Calculations on amorphous Ti49B31Ta20 with r2SCAN (remark: a learned potential made the glass) yield a dens. of 7.554 g/cm^3, a mean coordination of 11.57, a mean nearest-neighbour bond distance of 2.686 Å and a formation energy of -0.247 eV per atom.

Calculations on amorphous Al₀.₄₆Hf₀.₃₉Sc₀.₁₅O₁.₆₉₅ with r2SCAN+rVV10 (remark: a learned potential made the glass) yield a dens. of 6.192 g/cm^3, an elastic modulus (E) of 161.034 GPa, a mean coordination of the cations of 5.582, a mean nearest-neighbour bond distance of 1.997 Å and a formation energy of -3.515 eV per atom.

Calculations on amorphous La₀.₆₄Ti₀.₃₆O₁.₆₈ with r2SCAN+rVV10 (remark: a learned potential made the glass) yield a dens. of 5.557 g/cm^3, an elastic modulus (E) of 91.793 GPa, a mean coordination of the cations of 6.422, a mean nearest-neighbour bond distance of 2.330 Å and a formation energy of -3.640 eV per atom.

Calculations on amorphous Nb₀.₅₈Zr₀.₄₂O₂.₂₉ with r2SCAN+rVV10 (remark: a learned potential made the glass) yield a dens. of 4.774 g/cm^3, an elastic modulus (E) of 91.534 GPa, a mean coordination of the cations of 6.070, a mean nearest-neighbour bond distance of 2.041 Å and a formation energy of -3.162 eV per atom.

Calculations on amorphous Al₀.₇₃Zr₀.₁Si₀.₀₉Li₀.₀₈O₁.₅₁₅ with r2SCAN+rVV10 (remark: a learned potential made the glass) yield a dens. of 3.304 g/cm^3, an elastic modulus (E) of 140.173 GPa, a mean coordination of the cations of 4.608, a mean nearest-neighbour bond distance of 1.849 Å and a formation energy of -3.196 eV per atom.

With r2SCAN+rVV10, we obtain for amorphous Sb34Ge6Se60 (remark: a learned potential made the glass) a mass density ρ_m of 4.99 g/cm^3.

With a learned potential, we obtain for amorphous Si13Ge10Sb10Te34.8S32.2 a dens. of 3.937 g/cm^3, an atomic number density of 30.448 atoms/nm³ and a mean coordination number ⟨r⟩ of 2.681.

Calculations on amorphous Sn₀.₅₉In₀.₃₆Zn₀.₀₅O₁.₇₇ with r2SCAN+rVV10 (remark: a learned potential made the glass) yield a dens. of 6.635 g/cm^3, an elastic modulus (E) of 114.879 GPa, a mean coordination of the cations of 5.745, a mean nearest-neighbour bond distance of 2.097 Å and a formation energy of -1.757 eV per atom.

With r2SCAN+rVV10, we obtain for amorphous Ga₈Ge₁₁Se₈₁ (remark: a learned potential made the glass) a mass density ρ_m of 4.26 g/cm^3.

With r2SCAN, we obtain for amorphous Al90La10 (remark: a learned potential made the glass) a mass density ρ_m of 3.33 g/cm^3.

Calculations on amorphous Al₀.₅₆Si₀.₄₄O₁.₇₂ with r2SCAN+rVV10 (remark: a learned potential made the glass) yield a dens. of 2.718 g/cm^3, an elastic modulus (E) of 108.015 GPa, a mean coordination of the cations of 4.261, a mean nearest-neighbour bond distance of 1.725 Å and a formation energy of -3.055 eV per atom.

Calculations on amorphous Hf₀.₆₁Zr₀.₃₂Y₀.₀₇O₁.₉₆₅ with r2SCAN+rVV10 (remark: a learned potential made the glass) yield a dens. of 7.989 g/cm^3, an elastic modulus (E) of 151.937 GPa, a mean coordination of the cations of 6.527, a mean nearest-neighbour bond distance of 2.132 Å and a formation energy of -3.720 eV per atom.